Computed values

According to r2SCAN, LaMg4Zn2 (space group P42/mnm) (remark: elastically unstable) has a density of 3.87 g/cm³.
According to r2SCAN+rVV10 shifted to the HSE06 gap, C28H10F10 (space group #2) has a refractive index at 589 nm (at 27° from b) of 1.47, a refractive index at 589 nm (at 30° from a) of 1.87 and a refractive index at 589 nm (at 14° from c) of 2.47.
At the r2SCAN level, the V-Mn-In compound V6MnIn (space group #200) shows an energy of formation of 0.02 eV/atom.
At the r2SCAN level, the Y-Mn-Ga compound Y3Mn2Ga9 (space group #71) shows a net moment of 0.00 μB/atom.
According to r2SCAN+rVV10, C12H10Cl2N2 (space group #2) has a gap slope with pressure of -72.9 meV/GPa, a theoretical gap slope with log volume of 0.90 eV, a theoretical least direct gap slope with log volume of 0.84 eV and a hydrostatic bulk modulus of 12.4 GPa.
According to r2SCAN+rVV10, AuNb2Te4 (gold niobium telluride) (space group #12) has a states at the Fermi level per eV per atom of its element (Au 5d) of 0.23, a states at the Fermi level per eV per atom of its element (Nb 4d) of 0.96, a states at the Fermi level per eV per atom of its element (Te 5s) of 0.021 and a states at the Fermi level per eV per atom of its element (Te 5p) of 0.41.
At the HSE06 level, CaSn2P2 (space group R-3m) shows a theoretical band gap with spin-orbit coupling of 0.00 eV.
At the r2SCAN shifted to the HSE06 gap level, BiCsTeO6 (space group #149) shows a refractive index at long wavelengths of 1.83, an electronic permittivity of 3.34, a refractive index at 589 nm of 1.89, a birefringence at long wavelengths of 0.092, a birefringence at 589 nm of 0.108 and a Abbe number of 18.
At the r2SCAN level, the Ba-Pd-Al compound BaPd2Al3 (space group #63) shows a shear modulus of 43.2 GPa, a Young's modulus of 111 GPa, a Poisson ratio of 0.29, a density of 5.90 g/cm³, a hydrostatic bulk modulus of 87.1 GPa and a universal anisotropy index of 0.50.
According to r2SCAN, the Ca-Mg-Ag compound CaMg10Ag2 (space group #69) has a width of hyperbolic range of 0.00 eV and a mean interband ε2 from 800 to 2500 nm of 49.
At the r2SCAN level, the Sc-Ag-Sn compound ScAgSn (space group #186) shows a permittivity at 633 nm (ε1) of 2.2 and a permittivity at 633 nm (ε2) of 28.
At the r2SCAN level, Y3Rh2Si3 (yttrium rhodium silicide) (space group #63) shows a resistivity times mean free path along worst axis of 39.5 ×10⁻¹⁶ Ω m².
According to r2SCAN, Zr2CoSb (zirconium cobalt antimonide) (space group #11) has a nearest neighbours (Co–Sb) of 2.63 Å and a nearest neighbours (Zr–Co) of 2.65 Å.
At the r2SCAN+rVV10 level, C10H6N8 (space group #14) shows a hole mass (along b) of 4.2 m_e and a hole mass (at 10° from [10−1]) of 5.9 m_e.
At the r2SCAN level, pyrite-type cadmium peroxide shows a field gradient Vzz (Cd) of 0.41 ×10²¹ V/m², a field gradient's asymmetry (Cd) of 0.00, a field gradient Vzz (O) of 28.8 ×10²¹ V/m², a field gradient's asymmetry (O) of 0.00, a quadrupole coupling size (O) of 17.8 MHz and a highest NQR line (O) of 5.34 MHz.
At the r2SCAN level, the Ca-Pd-Pt compound CaPd2Pt (space group #166) shows an interband ε2 (0.5 eV) of 64, an interband ε2 (0.75 eV) of 56, an interband ε2 (1 eV) of 55, an interband ε2 (1.25 eV) of 36, an interband ε2 (1.5 eV) of 26 and an interband ε2 (2 eV) of 19.
According to r2SCAN, SrRh4As12 (space group Im-3) has a shear modulus of 67.0 GPa, a Young's modulus of 169 GPa, a Poisson ratio of 0.26, a density of 7.29 g/cm³, a hydrostatic bulk modulus of 119 GPa and a universal anisotropy index of 0.05.
At the r2SCAN level, La2Pd12P7 (space group P-3) shows a mean Bader charge (La) of 1.62 e, a mean Bader charge (Pd) of -0.10 e and a mean Bader charge (P) of -0.29 e.
At the r2SCAN+rVV10 level, CaBaAsF (space group #129) shows a mean Bader basin volume (Ba) of 27.4 Å³, a mean Bader basin volume (Ca) of 15.2 Å³, a mean Bader basin volume (As) of 47.0 Å³ and a mean Bader basin volume (F) of 15.4 Å³.
At the r2SCAN level, the Sc-Hf-Al compound Sc4HfAl5 (space group #123) shows a net moment of 0.00 μB/atom.
According to r2SCAN, the Pd-Ag-Au compound PdAg6Au2 (space group #12) has a states at Fermi level with spin-orbit coupling of 0.27 per eV per atom.
According to r2SCAN+U+rVV10, C6H12K2MnN8O16 (space group #2) has an electron density of states mass of 5.0 m_e, an effective density of conduction states at 300 K of 2.8e+20 per cm³, a distance to the next conduction band of its spin of 0.14 eV, a distance to the conduction bottom of the other spin of 0.02 eV, a hole mass of 8.7 m_e and a hole density of states mass of 6.8 m_e.
According to r2SCAN+rVV10, RbUOSe2 (space group P21/m) has an electrons per atom (filled shells, O 2p) of 4.4, a band centre from the valence band top (filled shells, O 2p) of -3.73 eV, an electrons per atom (filled shells, Se 4p) of 4.5 and a band centre from the valence band top (filled shells, Se 4p) of -1.74 eV.
According to r2SCAN, the Mn-Ni-Rh-Sn compound MnNiRhSn (space group #119) has a theoretical band gap of 0.00 eV.